At the DFT (r2SCAN) level, orthorhombic Ba1 O6 Pt2 Sr1 [Amm2] shows a formation energy of -1.7 eV/atom.

At the hybrid DFT (HSE06) level, tetragonal Ca1 Pb2 Sn1 Te4 [P4/mmm] shows a C13 of 7.97 GPa, a C33 of 108.4 GPa, a C44 of 15.28 GPa, a Poisson's ratio νH in the Hill approximation of 0.243, a longitudinal wave speed cL in a polycrystal of 3.384 km s⁻¹ and a transverse acoustic velocity vT in polycrystalline form of 1.973 km s⁻¹.

According to PBEsol+DMFT, tetragonal In2 Ir1 Rh1 [P4/mmm] has a maximum dynamically screened moment of a d shell in the paramagnetic state of 0.091 μ_B, a maximum equal-time d-shell moment of 1.124 μ_B and a mass enhancement m*/m of 1.081.

At the hybrid DFT (HSE06) level, cubic Ca1 Cd2 Sr1 [Fm-3m] shows a calculated bandgap of 0.0 eV.

According to PET-OMAD-S (machine-learned potential), rock salt lead monoselenide (uniaxial strain ε = -1.2% along [111]) has a frequency of the lowest Γ-point optical mode (negative values denote imaginary frequencies) of 48.86 cm-1.

According to AM05+U, cubic In1 N1 Y3 [Pm-3m] has an average DOS within approximately ±0.2 eV of the Fermi level of 0.382 states/eV per atom.

According to rVV10, hexagonal rhenium ditelluride (ReTe2) [P-6m2] has a formation energy of 0.3 eV/atom.

At the GFN1-xTB (tight binding) level, trigonal Al3 As2 P1 [P3m1] (P = 3 GPa) shows a volume of 21 A^3/atom.

At the DFT (r2SCAN) level, rhombohedral Ge2 Ni1 Pt1 Si2 [R-3m] (uniaxial strain ε = +1.2% along [0001]) shows a frequency of the lowest Γ-point optical mode (negative values denote imaginary frequencies) of 55.87 cm-1.

According to DFT (r2SCAN), tetragonal In2 S2 Se1 [I41md] has a volume of 31 A^3/atom.

According to DFT-PBEsol, hexagonal Cu3 W1 [P63/mmc] has a volume of 12 A^3/atom.

According to BLYP, tetragonal B3 In1 N4 [P-4m2] has a calculated smallest valence-to-conduction band gap at the same k-point of 1.777 eV.

At the DFT (r2SCAN) level, TiMo2CN2 [Cm] shows a formation energy of -0.9 eV/atom.

According to hybrid DFT (HSE06), rhombohedral Cs2 H9 Mg3 Rb1 [R-3m] has a calculated bandgap of 3.8 eV.

At the DFT-PBEsol level, monoclinic Mg4 O4 S1 Sr1 [C2/m] shows a Voigt–Reuss–Hill shear modulus of 32.84 GPa, an E_VRH of 88.02 GPa, an ω_max(Γ) of the simulation cell of 506.9 cm-1, a Poisson's ratio νH in the Hill approximation of 0.340, a longitudinal wave speed cL in a polycrystal of 6.113 km s⁻¹ and a transverse acoustic velocity vT in polycrystalline form of 3.008 km s⁻¹.

According to PET-MAD-S 1.6 (machine-learned potential), Ta2MoSi [Ama2] has a volume of 16 A^3/atom.

According to hybrid DFT (HSE06), monoclinic Ge2 Hf1 O8 Zr1 [Cm] (P = 5 GPa) has a volume of 12 A^3/atom.

According to PBE0, monoclinic Cu2 Ni1 O4 Si1 [P2/m] (uniaxial strain ε = -1.6% along [001]) (remark: without LO-TO splitting) has a maximum zone-center phonon frequency (no LO-TO splitting) of 822 cm-1.

According to MACE-MPA-0 (machine-learned potential), monoclinic Ga1 Ge3 In2 La3 Y3 [C2] has a formation energy of -0.7 eV/atom.

At the DFT (r2SCAN) level, Ga3AlAsSb2P [Pm] (remark: doubtful) shows an orientationally averaged effective hole mass (harmonic average) of 0.273 m_e.

According to DFT (r2SCAN), VRe [Pm-3m] has an EPC constant λ of 0.334 and a mean free path le of conduction electrons at 300 K of 12.27 nm.

Experiment gives YNi2Ge2 (I4/mmm) a = 4.042, c = 9.776 Å (ThCr2Si2 type). At the DFT (r2SCAN) level, YNi2Ge2 [I4/mmm] shows an a-axis length of 4.037 angstrom, a length of lattice vector c of 9.754 angstrom, a ρ_calc of 7.344 g/cc and an average nearest-neighbour interatomic distance of 2.494 angstrom.

At the rVV10 level, tetragonal Ge1 Nb4 Si3 Te4 [I-42m] shows a C33 of 56.47 GPa, a C44 of 9.48 GPa and a Poisson's ratio νH in the Hill approximation of 0.276.

According to rSCAN, SrAgSn3 [I4mm] has a calculated bandgap of 0.0 eV.